Calculated properties

Formula; Symmetry; System; Functional; Remark; Result
gold; Fm-3m, cubic; exchange of a solute Pt atom with a neighboring Au vacancy, 2.92 Å hop along (0, 0.5, 0.5) in fractional coordinates; PBEsol; not checked against measurements; migration barrier 1.18 eV
isolated neutral H–La atom pair; -; lowest-lying electronic state obtained; scalar-relativistic r²SCAN; -; "energy difference ΔE between the second-lowest and lowest electronic configurations found at a separation of 0.05 Å 0.04 eV; energy difference ΔE between the second-lowest and lowest electronic configurations found at a separation of 0.07 Å 0.04 eV; energy difference ΔE between the second-lowest and lowest electronic configurations found at a separation of 0.125 Å 0.16 eV; energy difference ΔE between the second-lowest and lowest electronic configurations found at a separation of 0.15 Å 0.35 eV; energy difference ΔE between the second-lowest and lowest electronic configurations found at a separation of 0.2 Å 0.40 eV; energy difference ΔE between the second-lowest and lowest electronic configurations found at a separation of 0.25 Å 0.43 eV"
amorphous oxide with a metal composition of In:Ga:Zn = 3:1:1; -; O atom (neighbours In at 2.13 Å (which has 6 O), Ga at 2.13 Å (5 O), In at 2.16 Å (6 O), In at 2.17 Å (6 O)), quenched structure 1, no defects, broadening of 1 eV, energy axis shifted so the ZnO peak matches experiment; r²SCAN with a full core hole; "such values missed their lab check; a learned potential made the glass"; "leading-edge position of the O K-edge XAS at σ_abs = 0.25 Mb 531.77 eV; O K-edge XAS centroid (528–548 eV) 538.34 eV; E_peak (O K-edge XAS, peak 1 of 3) 533.7 eV; O K-edge absorption peak energy (2nd of 3 peaks) 538.8 eV; O K-edge XAS peak energy E_peak (3rd of 3) 540.5 eV"
hafnium metal; P6_3/mmc, hexagonal; bound vacancy–oxygen pair, O coordination: 5 Hf, incl. E_f(vacancy), O source: O2 gas; PBEsol on rescaled r²SCAN geometries; "not checked against measurements; a site further from the vacancy may bind it more"; "heat of solution without zero-point correction -3.38 eV; E_sol incl. r2SCAN ZPE -3.35 eV"
GaN (hexagonal, P63mc) with 6.25% Si occupancy on the N site (2.7×10²¹ cm⁻³); -; without spin-orbit coupling, periodic arrangement of neutral dopant atoms, undoped bulk r2SCAN cell dimensions; LAK on r²SCAN geometries; not checked against measurements; "band velocity relative to the undoped band's (corrected for the array's band folding, valence band, at the level that one hole per dopant would reach) 0.97; retained spectral weight of the unfolded valence band at the energy corresponding to one hole per dopant 55 %; share of the band on Si (valence band, at the level that one hole per dopant would reach) 0.2 %; share of the band on the replaced atom before doping (valence band, at the level that one hole per dopant would reach) 4.7 %"
amorphous oxide with a metal composition of In:Ga:Zn = 5:1:3; -; nearest metal to an H on metal at interstitial H (charge -1); r²SCAN; "such values missed their lab check, which had only other elements; a learned potential made the glass; some sites include a lasting rearrangement of the glass; most sites probably have a lower form"; "mean absolute nuclear quadrupole coupling constant C_Q of indium-115 across 9 sites where that atom is indium 228 MHz; ¹¹⁵In C_Q magnitude (min. of 9 In sites) 115 MHz; ¹¹⁵In C_Q magnitude (max. of 9 In sites) 358 MHz; 1σ width of the distribution of indium-115 quadrupolar coupling (C_Q) magnitudes over 9 In sites 77 MHz"
unsupported (11-20) slab of corundum-type α-Al2O3 (space group R-3c) containing 6 cation layers; -; indexed in a 4.8 × 4.8 × 13.0 Å basis, double-sided HCl adsorption, 2 per side per 36 Å² cell; one-shot HSE06 on r²SCAN+rVV10 orbitals and geometries; "not checked against measurements; sensitive to the arrangement of H"; IP − IP_bare (each from the bulk valence band edge and averaged over both faces) 0.05 eV
bimolecular gas-phase exchange CuI + SiH2Cl2 → CuCl + SiH2ClI; -; -; transition-state theory with Eckart tunneling on ωB97M-V//ωB97X-D3(BJ); not checked against measurements; "log10 per-collision reaction probability (HPL, 100 °C) -8.3; log10 per-collision reaction probability (HPL, 200 °C) -7.2; log10 per-collision reaction probability (HPL, 300 °C) -6.7; log10 per-collision reaction probability (HPL, 400 °C) -6.3"